cubic Na2LiSb (space group No. 225) / DFT-HSE06 (remark: doubtful: the cell and its end members may not have kept one structure) / ΔE_mix vs. Fm-3m Li3Sb and Fm-3m Na3Sb: 113.6 meV atom⁻¹